Calculated properties

With r2SCAN, we obtain for lead substituting for gallium (Pb_Ga) in Hf-Ru-Ga compound Hf₆RuGa₂ (space group P6̄2m, #189) (site fraction 1/6) a ΔE_sub of 0.73 eV.
With LDA, we obtain for a neutral In vacancy (site 4 of 4) in In4Se3S (space group R3m) (32-atom cell, from the pure elements) (remark: doubtful: it includes the strain energy of another functional's geometry) an E_form of 2.56 eV.
Calculations on a neutral V-on-Zr antisite (4-fold site) in Zr2VS4Te2 (space group Cm) (27-atom cell) with r2SCAN+D3(BJ) yield an average outward movement of the atoms coordinating the defect site of -0.127 Å and a max. displacement of host atoms of 0.234 Å.
With r2SCAN, we obtain for a neutral selenium-on-sulfur antisite defect (Se_S) in CdPb₃SSe₃ (space group P1, #1) (supercell size: 32 atoms) an average outward movement of the atoms coordinating the defect site of 0.060 Å and a max. displacement of host atoms of 0.086 Å.
With PET-OMat-S (machine-learned potential), we obtain for a (010) slab of scandium selenide (Sc₆Se₅) (space group C2/m, #12) (11.3 Å thick film) a γ_surf of 0.73 J/m^2.
Calculations on the (100) surface of ThOsSi3 (space group I4mm) (12.6 Å film) with r2SCAN yield an electron work function of 4.17 eV.
Calculations on a (110) slab of Zr-Ru-Fe-Sn compound ZrRuFeSn (space group F4̄3m, #216) (8.9 Å thick film) with r2SCAN+rVV10 yield a magnetic moment of 0.56 μB/atom.
Calculations on silver tin antimonide (Ag₁₂SnSb₃) (space group Fmm2, #42) with PBEsol yield an enthalpy of formation of 0.00 eV atom⁻¹.
With r2SCAN+rVV10, we obtain for ZnNbF6 (space group R-3) an enthalpy of formation of -2.96 eV atom⁻¹.
Calculations on a neutral vacant chlorine site (Va_Cl) in Cs₂BrClF₂ (space group I4mm, #107) (supercell size: 30 atoms) with r2SCAN yield a net spin magnetic moment per cell of 1 μ_B and a largest local spin magnetic moment μ_spin of 0.517 μ_B.
With HSE06, we obtain for a (001) slab of Ca-Pt-Ga compound Ca₃Pt₄Ga₂ (space group C2/m, #12) (16.9 Å thick film) a calculated E_gap of 0.00 eV.
With PBEsol, we obtain for a (010) slab of Sr-Cu-Al compound Sr₄Cu₂Al₃ (space group C2/m, #12) (6.0 Å thick film) an electron work function of 2.65 eV.